Computed values

| Compound | Symmetry | System | Functional | Remark | Result |
|---|---|---|---|---|---|
| Ca2Ag3Au | R-3m, No. 166 | - | PET-OMat-S (machine-learned potential) | - | formation energy -0.35 eV per atom |
| LaCuSi3 | Fmm2, No. 42 | - | HSE06 | - | calculated band gap 0.00 eV |
| YMn2Sn2 | I4/mmm | - | BEEF-vdW | not the ground state | magnetic moment 1.39 μB per atom |
| Ge3Sb4 | Fd-3m, No. 227 | - | r2SCAN+SOC | - | density of states within about 0.4 eV of the Fermi level 0.641 states/eV per atom |
| GaGe2Sb | I-42d, No. 122 | - | HSE06 | without LO-TO splitting | highest zone-center phonon 280 cm⁻¹ |
| Cu2TiAs2 | P-3m1, No. 164 | - | PBEsol | - | formation energy -0.34 eV per atom |
| Ba2CuNiO4 | C2/m, No. 12 | -3% (001) biaxial strain, out-of-plane dimension fixed | SCAN0 | - | magnetic moment 0.12 μB per atom |
| CsAgF5 | C2/m, No. 12 | - | PET-MAD-S 1.6 (machine-learned potential) | - | lowest optical phonon at the zone centre (negative if imaginary) 58.20 cm⁻¹ |
| CoNiZnSn | I-4m2, No. 119 | in the CoNiZnGe lattice | PBEsol | - | density of states within about 0.2 eV of the Fermi level 0.545 states/eV per atom; mean Fermi velocity 4.579 10⁵ m/s; largest spin moment on one atom 0.000 μB |
| K4BeAs2 | R-3m, No. 166 | - | r2SCAN+D3(BJ) | doubtful: it includes the strain energy of another functional's geometry | formation energy -0.56 eV per atom |
| CuAu-ordered CuAlSe2 | P-4m2 | - | r2SCAN+D3(BJ) | - | lowest optical phonon at the zone centre (negative if imaginary) 51.15 cm⁻¹ |
| Rb2NaP | P63/mmc, No. 194 | (0001) plane strained biaxially by +1.5% | PET-OMAD-S (machine-learned potential) | - | energy relative to the unstrained cell 1.375 meV/atom; mean in-plane stress, positive in tension 0.398 GPa |